Computed values

When an O atom (of a hydroxyl; neighbours Ga at 1.95 Å (which has 4 O), Zn at 2.05 Å (4 O), Zn at 2.11 Å (4 O); H at 1.021 Å; 1.02 Å from the defect) at an O vacancy holding two H (charge +2; as one H on metal and a hydroxyl; the missing O was bonded to 2 In and 2 Zn; nearest metals In at 2.1 Å, In at 2.1 Å, Zn at 2.2 Å, Zn at 2.5 Å and Ga at 3.4 Å) in InGaZnO4 quenched into the amorphous state at 3 K ps⁻¹ is calculated with r2SCAN ΔSCF (remark: a learned potential made the glass; without the cell's charged background, about 0.2 eV higher per unit of positive charge), the O 1s core-level shift (CLS) from the mean O binding energy in the pristine film is 1.40 eV.